{"formula": "Cu2O (dicopper oxide)", "sg": "P4_2/mnm", "expt.": "Cu2O (α): formation enthalpy -166.69 kJ/mol (298 K)", "xc": "HSE06", "remark": "doubtful: it includes the strain energy of another functional's geometry", "E_form [eV/atom]": -0.26}